DFT results

Crystal & Symmetry & Theory & Heat of formation [eV atom⁻¹] \\
\hline
Pd3Se & Cmcm & r²SCAN & -0.19 \\